rev-vdW-DF2 run on monolayer ZrSe2 on a polar monolayer of α-In2Se3-type Ga2Se3, 1×1 on 1×1 cells, the polar layer strained to fit, as the polar layer's dipole switches from away from ZrSe2 to toward it (remark: not checked against measurements; rough, as the gap is nearly or fully closed; sensitive to the choice of valence shells) finished: change in energy = 0.66 meV/Å²